Calculated properties

With DFT-r2SCAN, we obtain for Y4PtCu3 (Pmm2) a lattice parameter along the a axis of 3.771 Å, a unit-cell edge length b of 4.458 Å, a unit cell dimension c of 10.34 Å, a density of 7.080 g/cm³, an avg. NN distance rNN of 2.796 Å and a mean bond length at the Y site for 7-fold coordination of 2.964 Å.

With DFT-r2SCAN, we obtain for Ge on the Sn site (Ge_Sn) in Pd2 Rh1 Sn3 Y3 (P31m, no. 157) (1 in 9) a lattice parameter along the a axis of 7.636 Å, a unit cell dimension c of 3.757 Å, a ⟨dNN⟩ (dopant site, 12-fold coordination) of 3.097 Å and a ΔV_atom/V_atom of -1.348 %.

With DFT-r2SCAN, we obtain for In on the Al site (In_Al) in Al1 Ga3 N4 (Fmm2, no. 42) (1 in 4) a lattice parameter along the a axis of 6.372 Å, a unit-cell edge length b of 12.74 Å, a unit cell dimension c of 9.002 Å, a ⟨dNN⟩ (dopant site, 4-fold coordination) of 2.108 Å and a ΔV_atom/V_atom of 2.631 %.

With DFT-HSE06, we obtain for β-Co₂P₂O₇ a lattice parameter along the a axis of 6.533 Å, a unit-cell edge length b of 8.396 Å, a unit cell dimension c of 4.488 Å, a density of 4.045 g/cm³, an avg. NN distance rNN of 1.625 Å and an interaxial angle β in the conventional cell of 103.3 deg.

With r2SCAN+D3(BJ), we obtain for Ga2 Mg2 S5 (P3̄m1, no. 164) a lattice parameter along the a axis of 3.683 Å and a unit cell dimension c of 15.19 Å.

With DFT-r2SCAN, we obtain for Pt substituting for Hf in Hf2Si (I4/mcm) (1 in 16) a lattice parameter along the a axis of 6.487 Å, a unit cell dimension c of 5.192 Å, a ⟨dNN⟩ (dopant site, 15-fold coordination) of 3.142 Å and a ΔV_atom/V_atom of -1.744 %.

With DFT-PBEsol, we obtain for Ag1 Ba2 In2 (C2/m, no. 12) a lattice parameter along the a axis of 12.52 Å, a unit-cell edge length b of 5.218 Å, a unit cell dimension c of 10.21 Å, a density of 6.545 g/cm³, an avg. NN distance rNN of 3.024 Å and an interaxial angle β in the conventional cell of 111.4 deg.

Calculations on In substituting for Mg (site 3 of 4) in Mg7NiO8 (P4/mmm) (1 in 28) with DFT-r2SCAN yield a lattice parameter along the a axis of 4.226 Å, a unit cell dimension c of 8.435 Å, a ⟨dNN⟩ (dopant site, 6-fold coordination) of 2.143 Å and a ΔV_atom/V_atom of 1.673 %.

With DFT-HSE06, we obtain for Cd1 S2 Se2 Zn3 (Cm, no. 8) a lattice parameter along the a axis of 13.33 Å, a unit-cell edge length b of 4.007 Å, a unit cell dimension c of 6.948 Å, a density of 4.818 g/cm³, an avg. NN distance rNN of 2.404 Å and an interaxial angle β in the conventional cell of 99.73 deg.

Calculations on W on the Ta site (W_Ta) (site 1 of 3) in C2 Ta1 Ti1 (P4mm, no. 99) (1 in 12) with DFT-r2SCAN yield a lattice parameter along the a axis of 3.113 Å, a unit cell dimension c of 13.16 Å, a ⟨dNN⟩ (dopant site, 6-fold coordination) of 2.201 Å and a ΔV_atom/V_atom of -0.379 %.

Calculations on Al2 Pt1 Sr1 (R3̄m, no. 166) with DFT-PBEsol yield a lattice parameter along the a axis of 4.296 Å, a unit cell dimension c of 16.86 Å, a density of 6.223 g/cm³, an avg. NN distance rNN of 2.743 Å and a shortest interatomic distance of 2.539 Å.

Calculations on As1 Cu1 Fr1 (C2/m, no. 12) with DFT-r2SCAN yield a lattice parameter along the a axis of 14.31 Å, a unit-cell edge length b of 4.183 Å, a unit cell dimension c of 6.885 Å, a density of 6.141 g/cm³, an avg. NN distance rNN of 2.751 Å and an interaxial angle β in the conventional cell of 108.4 deg.